Calculated properties

With r2SCAN+rVV10//rev-vdW-DF2, we obtain for the reaction W(C2H5)Cl5* + H* → WCl5* + C2H6* on the W(110) surface (remark: the same calculation in rev-vdW-DF2 missed its lab check; only an estimate, as no saddle converged) an E_TS − E_IS, with the reactants adsorbed separately as the initial state of 0.17 eV.
With r2SCAN+rVV10, we obtain for polar orthorhombic (Pca21) HfO2 with Gd on 6.25% of the cation sites and compensating vacancies on 1.56% of the O sites (Hf30Gd2O63 SQS (one configuration), (001) film strained biaxially by 0%, collective polarization reversal, o-t-o path) (remark: this method missed its lab check; real films switch at far lower fields) a forward intrinsic coercive field (maximum-slope estimate from the switching path) of 14.8 MV/cm and an E_c,int from the path's maximum slope, backward direction of 12.4 MV/cm.
Calculations on Ni(CH3N(CH3)CH2C(CH3)O)/Ni2Al3(10-11) (Al-terminated) with rev-vdW-DF2 yield a length of the longest C-N bond within the adsorbed species of 1.50 angstrom.
Calculations on an added Bi atom in Ta4N5 in I4/m (Ta-site kick-out, with the displaced Ta kept in the cell) with r2SCAN yield a q_Bader(Bi) of 1.72 e, a Bi magnetic moment of 0 μB, a relaxation volume of 21.7 Å3 and a shortest bismuth-nitrogen distance of 2.14 angstrom.
Calculations on the gas-phase ion-pair formation e⁻ + MgH(NEt2) → MgH⁻ + NEt2⁺ (rearranged) + e⁻ with B2GP-PLYP-D3(BJ)//ωB97X-D3(BJ) (remark: not checked against measurements) yield an E_th (thermochemical, 0 K) of 7.43 eV.
With RPBE//rev-vdW-DF2, we obtain for the reaction Ru(CH2CHCH2)2(cod)* → Ru(CH2CHCH2)(cod)* + CH2CHCH2* on Ru(0001) precovered with 10.1 H per nm² (1.59 nm² cell, cod: 1,5-cyclooctadiene) (remark: the search may have missed a lower arrangement of the layer; any barrier to entering the layer is left out) a TS energy vs. gas-phase reactant of 1.20 eV.
Calculations on the reaction Al-N + CH3OH → Al-OCH3 + H-N of one molecule with one Al-N bond in AlN in non-crystalline form (single 1.86 Å bond chosen for low E_TS, 4 N around the attacked Al and 4 Al around the leaving N, whose other bonds make 86°, 107° and 162° with this one) with PBE0-D3(BJ) on r2SCAN+rVV10 geometries (remark: the same calculation in r2SCAN+rVV10 missed its lab check on reaction energies; a learned potential made the glass; other bonds change too; the search is unsure in glasses with a metal; the molecule falls apart with no barrier; the attacked bond doesn't fully break) yield a reaction energy relative to the gas-phase molecule and the pristine glass (negative = exothermic) of 1.37 eV.
Calculations on an O atom (neighbours Ga at 1.81 Å (which has 4 O), Zn at 2.13 Å (4 O), In at 2.18 Å (6 O), In at 2.30 Å (6 O)) in amorphous oxide with a metal composition of In:Ga:Zn = 5:1:6 (defect-free cell from quench 7, reconstructed into a lower-energy geometry, 1 eV spectral smearing, energy scale anchored to the experimental peak of ZnO) with r2SCAN with a full core hole (remark: such values missed their lab check; a learned potential made the glass) yield an O K-edge XANES onset energy at σ = 0.25 Mb of 532.33 eV, an E_centroid (O K-edge XAS, 528–548 eV) of 538.59 eV, an energy of the 1st of 2 peaks in the oxygen K-edge X-ray absorption spectrum of 534.0 eV and an energy of the 2nd of 2 peaks in the O K-edge XANES of 540.5 eV.
With harmonic transition-state theory on RPBE//rev-vdW-DF2, we obtain for the reaction AlH(EtCp)* → AlH* + (EtCp)* on Al-terminated NiAl(100) (remark: an adsorbate's ring lies on the surface, and has nearly left its metal; the barrier may be far too high, as the path may not begin at the reactant's lowest pose; no saddle, as the path falls straight to the products) a 200 °C forward rate constant, log10(k/s⁻¹) of 8.4, a 300 °C forward rate constant, log10(k/s⁻¹) of 9.4 and a 400 °C forward rate constant, log10(k/s⁻¹) of 10.0.
With r2SCAN+rVV10, we obtain for a surface Si atom (bonded to 3 C, and to N of the adsorbate; 0.1 Å below the adsorbate-free surface's top heavy atom) beside reacted SiMe3(NMe2) (split into C4H12NSi (on C and Si) and CH3 (on Si)) on bare 4H-SiC(11-20) (coverage 0.93 per nm²) (remark: other products may be lower) a min. Si-C bond distance of 1.78 angstrom, a maximum bond distance r_max(Si–C) of 1.90 angstrom and a Si(surface)-N(adsorbate) bond distance of 1.93 angstrom.
With LAK on r2SCAN geometries, we obtain for an O atom (bonded to 3 Ga; 2.55 Å from the defect) (the higher in coupling of 2 such) at an O vacancy holding one H (charge +1; as H on metal; the missing O was bonded to 3 Ga; nearest metals Ga at 1.9 Å, Ga at 2.1 Å, Ga at 2.1 Å, Ga at 3.0 Å and Ga at 3.2 Å) in am-Ga2O3 (remark: such values missed their lab check; a learned potential made the glass; the sign means little, as η is near 1) a ¹⁷O quadrupole coupling constant (C_Q) of 4.74 MHz.
Calculations on the aqueous oxidation of the Si-Ge bond of Si(OH)2F-GeH3 (a cluster model of SiGe) by HO2⁻ (3 further explicit waters, etchant at 1 mol/L, multistep oxidation) with ωB97M-V/SMD//B3LYP-D4 (remark: this method missed its lab check; the vibrations don't confirm a saddle; ωB97M-V's barriers for Ge and SiGe are far above those from measured etch rates) yield a gas-phase electronic contribution to the activation free energy at 25 °C of 18.8 kJ mol⁻¹, a continuum solvation component of the Gibbs free energy barrier at 25 °C of 10.9 kJ mol⁻¹, a ΔZPVE term in ΔG‡ (25 °C) of -2.1 kJ mol⁻¹, a thermal enthalpy component of the free energy barrier at 25 °C of -3.3 kJ mol⁻¹ and a -TΔS term in the Gibbs free energy barrier at 25 °C of 8.4 kJ mol⁻¹.
With RPBE//rev-vdW-DF2, we obtain for the reaction RuCl2(CO)3* + AlCl2* → RuCl(CO)3* + AlCl3* on Al/Ru-terminated RuAl(110) (remark: this method puts whole depositions too far uphill) a surface reaction energy ΔE, each adsorbate in its own cell of -0.52 eV.
With r2SCAN with half a core hole, we obtain for an O atom (of a hydroxyl; neighbours Ga at 1.92 Å (which has 5 O), In at 2.10 Å (5 O); H at 0.971 Å; 0.97 Å from the defect) at interstitial H (charge +1; as a hydroxyl; nearest metals Ga at 2.4 Å, In at 2.6 Å, Ga at 3.1 Å, Ga at 3.2 Å and In at 3.2 Å) in non-crystalline In-Ga oxide of metal composition In:Ga = 1:2 (broadened by 1 eV, energy scale aligned to the experimental peak of ZnO) (remark: such values missed their lab check; a learned potential made the glass; includes a lasting rearrangement of the glass) an O K-edge XANES onset energy at σ = 0.25 Mb of 533.33 eV, an E_centroid (O K-edge XAS, 528–548 eV) of 540.03 eV, an energy of the 1st of 2 peaks in the oxygen K-edge X-ray absorption spectrum of 538.5 eV and an energy of the 2nd of 2 peaks in the O K-edge XANES of 545.5 eV.
Calculations on substitutional indium on the niobium site in Nb4N3 in I4/mmm (energetically preferred site among the inequivalent ones) with optB86b-vdW on r2SCAN geometries (remark: not checked against measurements) yield a defect formation energy of dissolved In, chemical potentials fixed by bulk In and bulk Nb of 3.66 eV.
With RPBE//rev-vdW-DF2, we obtain for the reaction ScCl3* + SiCl3* → ScCl2* + SiCl4* on Sc/Si-terminated ScSi(010) (axes c < a < b) (remark: only an estimate, as no saddle converged; a reactant or product has no intact minimum; further bonds break past the saddle) an E_TS − E_IS, with the reactants adsorbed separately as the initial state of 3.92 eV.
Calculations on interstitial O at the interfaces of SiO2 on both polar surfaces of GaN (0.2 Å into the GaN from interface 1, the Ga face, (0001), of GaN against SiO2, bonded to 2 Ga + 1 N at charge +2, bonded to 3 Ga at charge -2, Fermi level at the VBM of GaN, against O2 molecules) with r2SCAN (remark: one site in one model; not checked against measurements) yield a formation energy (q = +1) of 0.28 eV, a formation energy (q = 0) of 0.09 eV, a formation energy (q = -1) of 1.69 eV and a formation energy (q = -2) of 3.22 eV.
With HSE06 band edges on the r2SCAN+rVV10 line-up, we obtain for a short-circuited TiN(111)/Hf0.5Zr0.5O2(001)/TiN(111) capacitor with a polar Pca2_1 film and N-terminated electrodes (8 cation planes, ordered alloy model, TiN in the rock-salt structure strained to fit the film, abrupt interfaces with a single polar domain, P counted from cubic fluorite, 1/2 O taken out for each outermost cation at the top interface, polarized toward the top interface) (remark: this method missed its lab check; an electrode reconstructed) a Φ_n (P pointing away from the interface) of 2.93 eV, an electron barrier height for polarization directed toward the interface of 3.10 eV, a hole injection barrier at the electrode from which the polarization points away of 2.86 eV and an E_F − E_V at the interface that the polarisation points towards of 2.70 eV.
Calculations on an unsupported (010) nanosheet comprising 3 cationic layers of orthorhombic Pca21-Hf0.5Zr0.5O2 (polarization along the c axis, alternating Hf/Zr layers, bare surfaces) with r2SCAN+rVV10 (remark: this method missed its lab check; it may have no barrier to the lower form; only metastable) yield a cation layer 1–2 spacing change vs. bulk (layer 1 on the higher-E_vac side) of -0.9 % and a cation layer 2–3 spacing change vs. bulk (layer 1 on the higher-E_vac side) of -1.9 %.
With RPBE//rev-vdW-DF2, we obtain for the reaction Ir(C2H4)2(Cp)* + O* → Ir(cyclo[CCHCHCHCH])(C2H4)2* + OH* on Ir(211) (remark: this method puts whole depositions too far uphill; an adsorbate's ring lies on the surface, and has nearly left its metal) a surface reaction energy ΔE, each adsorbate in its own cell of -0.40 eV.
Calculations on thermally activated (plasma-free) ALD of TiN on TiN(100) exposing both N and Ti, half-cycles in the order Ti(C6H6)2, N2H4 (doses: 10 Pa for 2 s then 100 Pa for 10 s, with 5 s purges) with a mean-field microkinetic model on optB88-vdW//rev-vdW-DF2 (worse than guessing on published processes) (remark: this model missed its lab check; the model lacks some of a nitride's states, so a lack of growth may be false; growth from the precursor alone may be false; the model has no sink for the precursor's carbon, so any that stays limits growth; no growth of TiN; that may be false, as this functional puts deposition too far uphill; the lack of growth may be false, as a ligand can't leave in the model) yield a net N gain per ALD cycle at a substrate temperature of 100 °C of 0.00 atoms/nm², a net Ti gain per ALD cycle at a substrate temperature of 100 °C of 0.00 atoms/nm², a net N gain per ALD cycle at a substrate temperature of 200 °C of 0.00 atoms/nm² and a net Ti gain per ALD cycle at a substrate temperature of 200 °C of 0.00 atoms/nm².
Calculations on the scandium-germanium pair (Sc_Zr–Ge_Zr) in monoclinic ZrO2 (charge 0, spin 1/2, about C1 symmetry, nucleus: Ge with 6 O at 1.86 to 2.02 Å, part of the defect, 1.86 Å from the atom with the most spin) with HSE06 (remark: a lower, rearranged state exists) yield a nuclear quadrupole coupling constant C_Q of ⁷³Ge of 6.46 MHz, an EFG asymmetry parameter η of 0.54, a local spin population from Voronoi analysis of -0.006 electrons, a local s-channel spin population (PAW-sphere projection) of -0.003 electrons and a l = 1 component of the spin population in the atom's PAW sphere of -0.006 electrons.
Calculations on an O atom (bonded to 3 Ga; 2.57 Å from the defect) at interstitial H (charge -1; as H on metal; nearest metals Ga at 1.5 Å, Ga at 2.5 Å, Ga at 2.8 Å, Ga at 3.0 Å and Ga at 3.1 Å) in non-crystalline Ga-Zn oxide of metal composition Ga:Zn = 2:1 with LAK on r2SCAN geometries (remark: such values missed their lab check; a learned potential made the glass; usually not the lowest form at this charge) yield a ¹⁷O quadrupole coupling constant (C_Q) of 5.30 MHz.
Calculations on an N atom (in a molecule with no bond to the surface; bonded to 2 C and Si; accepting an H bond from N; one of 2 alike) of intact adsorbed SiH2(NEt2)2 on β-Si3N4(0001) slab terminated by 6.0 NH2 and 6.0 NH per square nanometer of surface (areal coverage of 0.67 per square nanometer) with HSE06 ΔSCF on r2SCAN+rVV10 geometries (remark: its lab check passed, but had no case like this) yield a N 1s binding energy (referenced to the vacuum level of the adsorbate-free surface, calibrated to one measured line) of 402.74 eV and a N 1s CLS relative to the substrate component of 2.31 eV.